Calculated properties

When Zr2Pt2AlSb (space group I-42d) is calculated with DFT-PBEsol, the mean atomic volume is 20 A^3/atom.